Task: estimate the r2SCAN ΔSCF on r2SCAN+rVV10 geometries result for a C atom (in C6H18ClInSbSi2; bonded to 3 H and Si; one of 6 alike) of the adsorbed product of the step O-InCl2* + Sb(SiMe3)3 → O-InCl(Sb(SiMe3)2)* + SiMe3Cl (earlier: InCl3 monomer binds at O-H and loses Cl as HCl) on α-cristobalite SiO2(101) with 4.9 single silanols per nm² (coverage 0.61 per nm²) (remark: its lab check passed, but had no case like this; the product may have lower forms; less sure, as electrons probably drifted into a level that the hole pulls down).
Answer: core-level C 1s binding energy (from the vacuum level of the adsorbate-free surface, calibrated to one measured line) 289.74 eV

Q: What does r2SCAN+rVV10 give for a surface Hf atom (bonded to 7 O, and to Br of the adsorbate; 2.2 Å below the adsorbate-free surface's top heavy atom; one of 2 alike) beside intact adsorbed SiBr4 on monoclinic HfO₂(1̄11) hydroxylated to 2.3 bridged and 2.3 terminal OH groups/nm² (surface concentration Γ = 0.76 nm⁻²) (remark: partly dissociated, with a bond stretched by over 18%; at best metastable, as a reacted form is lower)?
A: The shortest bond length Hf-O is 2.04 Å, the longest bond length Hf-O is 2.26 Å and the bond length Hf-Br (to the adsorbate) is 3.34 Å.

Q: What does r2SCAN-D4/SMD//B3LYP-D4 give for the aqueous cleavage of the Si-N bond of SiF2-NH in the ring SiF2NH(SiH2NH) (a cluster model of silicon nitride) by water (3 further explicit waters, in pure water, associative path) (remark: this method missed its lab check)?
A: The Gibbs energy of the reactant complex relative to the separated reactants (25 °C) is 21.0 kJ/mol, the Gibbs energy of the first transition state relative to the separated reactants (Si-O forms, 25 °C) is 23.7 kJ/mol, the Gibbs energy of the first intermediate relative to the separated reactants (adduct, 25 °C) is 11.7 kJ/mol, the Gibbs energy of the second transition state relative to the separated reactants (3 H transfers, 25 °C) is 9.2 kJ/mol, the Gibbs energy of the second intermediate relative to the separated reactants (adduct, 25 °C) is -77.0 kJ/mol and the Gibbs energy of the third transition state relative to the separated reactants (Si-N breaks, 25 °C) is -76.0 kJ/mol.

Task: estimate the DFT (r2SCAN) result for an O atom (bonded to 4 Zn; 3.23 Å from the defect) at an O vacancy with one H 3.6 Å away (charge -1; as H on metal; the missing O was bonded to 1 In, 2 Ga and 1 Zn; the metals nearest to the vacant site are Ga at 1.3 Å, In at 1.7 Å, Zn at 2.7 Å, Ga at 3.1 Å and Zn at 3.3 Å) in amorphous In-Ga-Zn oxide (In:Ga:Zn = 2:1:3) (remark: such values missed their lab check; a learned potential made the glass; metals trap two of the electrons, and in HSE06 such forms are almost never as stable as charge +1).
Answer: quadrupole coupling C_Q of ¹⁷O 2.52 MHz and field-gradient asymmetry η 0.51

Q: What does optB88-vdW//rev-vdW-DF2 give for ZrI₃ adsorbed on Al-terminated D023-ZrAl₃(110) (remark: the same calculation in rev-vdW-DF2 missed its lab check)?
A: The adsorption energy (negative if bound) is -3.38 eV and the formation energy (against Zr(s), HI(g) and H2(g)) is -5.96 eV.

Q: What does r2SCAN+rVV10 give for O₃/β-Si₃N₄(0001) with 6.0 Cl nm⁻² and 6.0 NH nm⁻² (non-dissociative adsorption, θ = 0.67 nm⁻²) (remark: at best metastable, as a reacted form is lower in r2SCAN+rVV10)?
A: The deformation energy of the surface is 0.01 eV, the deformation energy of the adsorbate is 0.00 eV, the interaction energy of the deformed adsorbate and surface is -0.23 eV, the nonlocal dispersion term of the adsorption energy is -0.14 eV, the zero-point energy change on adsorption is 0.03 eV and the highest harmonic wavenumber of the adsorbate is 1206 cm-1.

Task: estimate the DD-PBE0 on HSE06 geometries result for the beryllium–zirconium complex (Be_Al–Zr_Al) in wurtzite aluminum nitride (space group P6₃mc, no. 186) (charge +1, spin 1/2, about C1 symmetry, nucleus: Zr with 5 N at 2.02 to 2.90 Å, part of the defect, 3.79 Å from the atom with the most spin) (remark: the isotropic part is numerically unsure by about 3 MHz; the isotropic part lacks core polarization).
Answer: isotropic ⁹¹Zr hyperfine coupling a 0.27 MHz

Task: estimate the transition-state theory on r2SCAN+rVV10 result for the reaction Ca-O + NH3 → Ca-NH2 + H-O of one molecule with one Ca-O bond in amorphous CaMgSi2O6 (at one 2.36 Å bond picked as typical, with the attacked Ca bonded to 6 O, and the leaving O to 1 Si, 1 Mg and 1 Ca at angles of 104° and 129° to the bond) (remark: not checked against measurements; a learned potential made the glass; other bonds change too; the search is unsure in glasses with a metal; the attacked bond doesn't fully break; no tunnelling or back reaction).
Answer: log10 of the rate per bond in s⁻¹ (in equilibrium with the gas at 1 bar, 400 °C) -10.3 and log10 of the rate per bond in s⁻¹ (in equilibrium with the gas at 1 bar, 900 °C) -3.9

Q: What does RPBE//rev-vdW-DF2 give for the reaction SiF3CH3* → CH3* + SiF3* on Pt(111)?
A: The energy of the transition state relative to the gas-phase reactant is 1.89 eV.

Q: What does harmonic transition-state theory on rev-vdW-DF2 give for the reaction H2O* → OH* + H* on Mo(110) precovered with 2.9 (CH3)3CN per nm² (1.75 nm² cell) (remark: this method missed its lab check on clean surfaces' barriers)?
A: The log10 of the forward rate constant in s⁻¹ (200 °C) is 10.8, the log10 of the forward rate constant in s⁻¹ (300 °C) is 11.1, the log10 of the forward rate constant in s⁻¹ (400 °C) is 11.3 and the log10 of the backward rate constant in s⁻¹ (300 °C, per site at unit coverages) is -2.7.

Q: What does hybrid DFT (HSE06) give for Zn on Ga's site with added H near the interface of Al2O3 on cation-terminated In0.5Ga0.5As(001) (distance into In₀.₅Ga₀.₅As from interface 1: 3.4 Å (upper cation-terminated (001) face of In₀.₅Ga₀.₅As, Al₂O₃ overlayer)) (remark: one site in one model; not checked against measurements)?
A: The binding energy (positive if bound) relative to a free H atom (Fermi level at the VBM of In0.5Ga0.5As) is 2.35 eV, the binding energy (positive if bound) relative to a free H atom (Fermi level at mid-gap of In0.5Ga0.5As) is 2.09 eV and the binding energy (positive if bound) relative to a free H atom (Fermi level at the CBM of In0.5Ga0.5As) is 1.83 eV.

Task: estimate the DD-PBE0 on HSE06 geometries result for the chlorine–gallium complex (Cl_O–Ga_Al) in alpha-aluminum oxide (space group R3̄c, no. 167) (charge 0, spin 1/2, about C1 symmetry, nucleus: O with 3 Al at 1.81 to 1.93 Å and 1 Ga at 1.90 Å, 1.9 Å from the atom with the most spin) (remark: this charge is never the stable one).
Answer: isotropic ¹⁷O hyperfine coupling a -159 MHz, axial ¹⁷O hyperfine coupling b (A∥ = a + 2b) -19.6 MHz, quadrupole coupling eQVzz/h of ¹⁷O 1.58 MHz and net spin on the atom (in its Voronoi cell) 0.118 electrons

Task: estimate the LAK on r2SCAN geometries result for an O atom (bonded to 3 In and 1 Ga; 2.89 Å from the defect) at interstitial H (charge -1; as a hydroxyl; nearest metals Ga at 2.2 Å, Zn at 2.3 Å, In at 2.4 Å, In at 3.0 Å and In at 3.0 Å) in amorphous In-Ga-Zn-O (In:Ga:Zn = 2:1:1) (remark: such values missed their lab check; a learned potential made the glass; it may ionize in a larger cell; metals trap two of the electrons, and in HSE06 such forms are almost never as stable as charge +1).
Answer: quadrupole coupling C_Q of ¹⁷O -1.91 MHz

Q: What does rev-vdW-DF2 give for the dissociation of adsorbed CHCCHCHCCH into adsorbed CHCCHCHCC and H on Rh(100)?
A: The C-H distance in the transition state (breaking bond) is 1.56 Å, the magnitude of the transition state's imaginary frequency (rigid slab) is 822 cm-1, the net Bader charge on the adsorbate in the transition state is -0.81 e and the zero-point correction to the forward barrier is -0.14 eV.

Task: estimate the rev-vdW-DF2//r2SCAN+rVV10 result for the etch step (*Ge)(*GeH)2Ge• + PF5(g) → (*Ge)(*GeH)2GeF + PF4(g) (the dangling bond taking F from PF5) on Ge(110) with a monolayer of H (one on each outermost Ge atom) (1.36 nm² supercell) (remark: not checked against measurements).
Answer: reaction energy (from the separated reactants to the separated products) 0.56 eV, reaction energy (from the separated reactants to the adsorbed products, before desorption) 0.20 eV and desorption energy of the gaseous product 0.36 eV

Q: What does DD-r2SCAN give for S on C's site next to vanadium (V, which isn't a vacancy) on Si's site in 4H-SiC (space group P63mc) (in its lowest form at each charge) (remark: not checked against measurements)?
A: The relaxation volume (charge +1, Fermi level at the valence band top) is 13.2 Å³, the relaxation volume (charge +1, Fermi level at the conduction band bottom) is 13.6 Å³, the slope of the formation energy with tensile biaxial strain in the (001) plane (charge +1, Fermi level at the valence band top) is -490 meV/% and the slope of the formation energy with tensile strain under uniaxial stress along [100] (charge +1, Fermi level at the valence band top) is -196 meV/%.